First-principles data

1. (110)-oriented cubic RuSi26C27 surface in F-43m: r2SCAN surface formation energy 3.1 J m⁻²